Simulation summary

a free-standing (111) film of 6 cation layers cut from monoclinic (P21/c) HfO2, bare, doped with 2 Al for Hf and 1 O vacancy per 49 Å² cell, dopants in the outermost cation layer | r2SCAN+rVV10 (remark: not checked against measurements) | Al solution energy referenced to α-Al2O3 and m-HfO₂: 0.637 eV per Al | dopant-induced shift in the vacuum-level step ΔE_vac (dopant side minus far side): 0.25 eV